Sc₆Al₂NO in Fm3̄m, #225 / DFT (PBEsol) / volume 16.5 Å³/atom